HfO2 with an amorphous structure, reaction Hf-O + HF → Hf-F + H-O of one molecule with one Hf-O bond, at one 2.25 Å bond picked as typical, with the attacked Hf bonded to 7 O, and the leaving O to 4 Hf at angles of 94°, 102° and 125° to the bond, in the product; r²SCAN+rVV10 (remark: a learned potential made the glass; other bonds change too; the molecule splits at another bond first); separation between the Hf under attack and the departing O: 2.96 Å; interatomic distance from the attacked Hf center to the F of the reacting molecule: 2.26 Å; internuclear distance r from the transferred H to the F of the attacking molecule: 3.58 Å; distance of the transferred hydrogen atom from the leaving oxygen atom: 1.03 Å